{"formula": "gaseous TeO2Br", "case": "name: bromodioxotellurium", "xc": "binary-encounter-Bethe (BEB) theory on Hartree-Fock orbitals with an ωB97M-V threshold", "remark": "not checked against measurements; its ionization threshold is unsure", "maximum total electron ionization cross section σ_max [Å²]": 9.73, "electron energy at the ionization cross section maximum [eV]": 78}
{"formula": "gaseous RhCp(NMe3)", "case": "name: (cyclopentadienyl)(trimethylamine)rhodium", "xc": "binary-encounter-Bethe (BEB) theory on Hartree-Fock orbitals with an ωB97M-V threshold", "remark": "not checked against measurements; Hartree-Fock's electronic state may differ from DFT's", "maximum total electron ionization cross section σ_max [Å²]": 28.4, "electron energy at the ionization cross section maximum [eV]": 74}
{"formula": "gaseous AlH(NEtMe2)", "case": "name: (ethyldimethylamine)hydridoaluminium", "xc": "binary-encounter-Bethe (BEB) theory on Hartree-Fock orbitals with an ωB97M-V threshold", "remark": "not checked against measurements", "maximum total electron ionization cross section σ_max [Å²]": 17.2, "electron energy at the ionization cross section maximum [eV]": 66}
{"formula": "gaseous SiBr2", "case": "name: dibromosilylene", "xc": "binary-encounter-Bethe (BEB) theory on Hartree-Fock orbitals with an ωB97M-V threshold", "remark": "not checked against measurements", "maximum total electron ionization cross section σ_max [Å²]": 11.2, "electron energy at the ionization cross section maximum [eV]": 59}
{"formula": "gaseous ZrCl4(NCMe)", "case": "name: (acetonitrile)tetrachlorozirconium", "xc": "binary-encounter-Bethe (BEB) theory on Hartree-Fock orbitals with an ωB97M-V threshold", "remark": "not checked against measurements; Hartree-Fock's electronic state may differ from DFT's", "maximum total electron ionization cross section σ_max [Å²]": 21.8, "electron energy at the ionization cross section maximum [eV]": 73}
{"formula": "gaseous Ni(CO)3(PMe3)", "case": "name: tricarbonyl(trimethylphosphine)nickel", "xc": "binary-encounter-Bethe (BEB) theory on Hartree-Fock orbitals with an ωB97M-V threshold", "remark": "not checked against measurements; its ionization threshold is unsure; Hartree-Fock's electronic state may differ from DFT's", "maximum total electron ionization cross section σ_max [Å²]": 21.6, "electron energy at the ionization cross section maximum [eV]": 92}
{"formula": "gaseous MoO2MeCl", "case": "name: chloro(methyl)dioxomolybdenum", "xc": "binary-encounter-Bethe (BEB) theory on Hartree-Fock orbitals with an ωB97M-V threshold", "remark": "not checked against measurements; Hartree-Fock's electronic state may differ from DFT's", "maximum total electron ionization cross section σ_max [Å²]": 11.6, "electron energy at the ionization cross section maximum [eV]": 86}
{"formula": "gaseous GeOI", "case": "name: iodooxogermanium", "xc": "binary-encounter-Bethe (BEB) theory on Hartree-Fock orbitals with an ωB97M-V threshold", "remark": "not checked against measurements; its ionization threshold is unsure", "maximum total electron ionization cross section σ_max [Å²]": 9.30, "electron energy at the ionization cross section maximum [eV]": 61}
{"formula": "gaseous c-C4F8", "case": "name: octafluorocyclobutane", "xc": "binary-encounter-Bethe (BEB) theory on Hartree-Fock orbitals with an ωB97M-V threshold", "remark": "its ionization threshold is unsure", "maximum total electron ionization cross section σ_max [Å²]": 12.3}
{"formula": "gaseous SiCl3(NMe2)", "case": "name: trichloro(dimethylamino)silane", "xc": "binary-encounter-Bethe (BEB) theory on Hartree-Fock orbitals with an ωB97M-V threshold", "remark": "not checked against measurements", "maximum total electron ionization cross section σ_max [Å²]": 18.7, "electron energy at the ionization cross section maximum [eV]": 74}
{"formula": "gaseous AlMeEt", "case": "name: ethyl(methyl)aluminium", "xc": "binary-encounter-Bethe (BEB) theory on Hartree-Fock orbitals with an ωB97M-V threshold", "remark": "not checked against measurements", "maximum total electron ionization cross section σ_max [Å²]": 12.4, "electron energy at the ionization cross section maximum [eV]": 64}
{"formula": "gaseous norbornadiene", "case": "name: bicyclo[2.2.1]hepta-2,5-diene", "xc": "binary-encounter-Bethe (BEB) theory on Hartree-Fock orbitals with an ωB97M-V threshold", "maximum total electron ionization cross section σ_max [Å²]": 15.7}